First-principles data

Compound, Symmetry, Method, Result
monoclinic sodium osmium oxide (NaOs2O6), "P21/m, no. 11", r2SCAN, volume 12.2 Å³/atom
trigonal magnesium tantalum hydride (MgTa3H6), "P-3m1, no. 164", r2SCAN, density 10.74 g/cm³; energy above competing phases 18 meV/atom; cohesive energy 4.15 eV/atom; states at Fermi level 0.37 per eV per atom